Within hybrid DFT (HSE06), triclinic AlAgSiTe3Se (#1) (remark: doubtful: it includes the strain energy of another functional's geometry) is found to have an energy of mixing ΔE_mix (reference states: AgAlSiTe4 and AgAlSiSe4, both in space group I-4) of 8.963 meV/atom.